- ZrPt2S2Se4 (Cm): HSE06+D3 theoretical direct gap Eg,dir 1.521 eV
- Cs2TcBr6 (111) (Fm-3m), film thickness 12.1 Å: r2SCAN surface energy σ 0.09 J/m2
- ScInGaN3 (P3m1), neutral vacant Ga site (site 1 of 2), periodic cell with 36 atoms: r2SCAN net spin magnetic moment per cell 3 μ_B, highest spin magnetic moment among all atomic sites 0.648 μ_B
- Nb2Rh (101) (I4/mcm), film thickness 10.0 Å: r2SCAN+SOC (remark: doubtful: it includes the strain energy of another functional's geometry) surface energy σ 2.51 J/m2